DFT results

(10-10)-oriented hexagonal In₂Rh surface (P-62m), film thickness 6.4 Å by r²SCAN → E_vac − EF 4.4 eV
(110)-oriented orthorhombic SnTiS₃Se surface (Imm2), film thickness 10.1 Å by optB88-vdW (remark: doubtful: it includes the strain energy of another functional's geometry) → surface energy per unit area 0.4 J m⁻²
(100)-oriented tetragonal SnPd₂La₂ surface (P4/mbm), film thickness 11.7 Å by r²SCAN → E_vac − EF 2.6 eV
Ta4NbV2 (P21/m) by WC → density of states N(E) averaged over approximately EF ± 0.4 eV 1.419 states/eV per atom
orthorhombic WNb₂ZrS₈ (Pmm2) by PBEsol+DMFT → calculated band gap 0.0 eV
orthorhombic W₃Nb₁₃ (Amm2), neutral Nb vacancy defect (Vac_Nb) (site 3 of 7), 32 atoms/cell by r²SCAN → greatest distance moved by any host atom 0.126 Å
(001)-oriented monoclinic ZrCu₂SSeTe surface (C2/m), film thickness 14.0 Å by HSE → electron affinity χ 3.7 eV
orthorhombic Zn₃Ca₅ (Fmmm), Ag incorporated on the Zn sublattice (Ag_Zn) (site 2 of 3), on 1 of 12 sublattice sites by HSE → density of states N(E) averaged over approximately EF ± 0.4 eV 0.666 states/eV per atom